M06-2X gives Li2InGaS4 (I-4) a calculated width of the largest electronic gap close to E_F of 6.084 eV and a calculated energy separation between the highest filled and lowest empty states of 6.084 eV. DFT-HSE06 gives Ga substituting for In in InNbO4 (P2/c) (1 in 4) a calculated width of the largest electronic gap close to E_F of 4.782 eV and a calculated energy separation between the highest filled and lowest empty states of 4.782 eV. DFT-HSE06 predicts that FrAsSe3 (P21) has a calculated width of the largest electronic gap close to E_F of 2.223 eV and a calculated energy separation between the highest filled and lowest empty states of 2.223 eV. DD-r2SCANH predicts that the point defect Ti_Ca in CaGa4O7 (C2/c) (1 in 4) has a calculated width of the largest electronic gap close to E_F of 4.403 eV, a calculated energy separation between the highest filled and lowest empty states of 1.635 eV, a M_tot per cell of 2 μB and a maximum local spin moment of 1.531 μB.